CrO(PO₄) in Pnma, No. 62 | r²SCAN+U | max. atomic moment: 0.83 μB | magnetization: 0.00 T | energetic preference for ferromagnetism over the lowest-lying alternative ordering: -6 meV per magnetic atom
PbGeTe₂ in Fd3̄m, No. 227 | r²SCAN+rVV10 | bulk modulus B: 49 GPa
ZnRuF₇ in C2/c, No. 15 | r²SCAN+rVV10 | max. atomic moment: 1.53 μB | magnetization: 0.00 T | energetic preference for ferromagnetism over the lowest-lying alternative ordering: -3 meV per magnetic atom
V5O8 in Cc | r²SCAN+U | bulk modulus B: 171 GPa
Nb₅Co₃ in Cmmm, No. 65 | r2SCAN meta-GGA | magnetic moment: 0.57 Bohr magnetons per atom
Cu₂Zn₃S₄ in Cmm2, No. 35 | r²SCAN+rVV10 | calculated smallest direct gap: 0.37 eV
Cu15O12(AsO4)2 in P-1 | HSEsol | theoretical density: 6.08 g/cm³ | formation energy ΔEcp relative to the most competing phases: 29 meV atom⁻¹
Y2CrO6 in C2/c | r2SCAN meta-GGA | V/N: 12.3 Å³ per atom